Simulation summary

DFT-PBEsol run on NbWV2O8 in Cmm2, neutral W-on-V antisite (site 1 of 2), 24-atom cell finished: mean outward shift of the defect site's first shell of neighbours = 0.015 Å, largest shift of a host atom = 0.100 Å
DFT-PBEsol run on Ti3NbAl2C2 in P3m1, neutral Ti vacancy (site 2 of 3), 32-atom cell finished: mean outward shift of the defect site's first shell of neighbours = 0.077 Å, largest shift of a host atom = 0.077 Å
DFT-PBEsol run on ordered Ge0.125Si0.875 in R3m, #160, neutral missing Si atom (site 6 of 7), 32-atom cell finished: mean outward shift of the defect site's first shell of neighbours = -0.128 Å, largest shift of a host atom = 0.392 Å
DFT (r2SCAN) run on YAlO3 in Imma, #74, neutral missing Y atom, 40-atom cell finished: mean outward shift of the defect site's first shell of neighbours = 0.126 Å, largest shift of a host atom = 0.158 Å
DFT-PBEsol run on MnFeP2 in Pmn21, neutral Mn vacancy, 32-atom cell finished: mean outward shift of the defect site's first shell of neighbours = -0.038 Å, largest shift of a host atom = 0.089 Å
DFT (r2SCAN) run on ordered In0.5Ga0.5AlSe3 in R3, #146, neutral missing Se atom (site 1 of 2), 30-atom cell finished: mean outward shift of the defect site's first shell of neighbours = -0.022 Å, largest shift of a host atom = 1.306 Å
DFT-PBE run on Ag5CuSn2 in Pmm2, neutral Sn vacancy (site 1 of 2), 32-atom cell finished: mean outward shift of the defect site's first shell of neighbours = -0.046 Å, largest shift of a host atom = 0.123 Å
DFT (r2SCAN) run on δ-Pd2Al3 in P-3m1, #164, neutral missing Pd atom, 30-atom cell finished: mean outward shift of the defect site's first shell of neighbours = -0.030 Å, largest shift of a host atom = 0.081 Å
DFT (r2SCAN) run on W5Mo2C7 in Cm, #8, neutral missing C atom (site 6 of 7), 42-atom cell finished: mean outward shift of the defect site's first shell of neighbours = 0.025 Å, largest shift of a host atom = 0.048 Å
DFT-PBE run on Ba2BiTaO6 in I4/m, #87, neutral missing Ba atom, 30-atom cell finished: mean outward shift of the defect site's first shell of neighbours = 0.138 Å, largest shift of a host atom = 0.599 Å
DFT-PBE run on Pb2ZrTiO6 in P4mm, neutral O vacancy (next to 1 Ti), 30-atom cell finished: mean outward shift of the defect site's first shell of neighbours = 0.510 Å, largest shift of a host atom = 0.762 Å
DFT-PBEsol run on Nb6InSn in Pm-3, neutral In-on-Sn antisite, 32-atom cell finished: mean outward shift of the defect site's first shell of neighbours = 0.012 Å, largest shift of a host atom = 0.013 Å